r²SCAN gives tetragonal YTiAl₂O₆ (No. 121) a net spin moment of 0.10 μB/atom.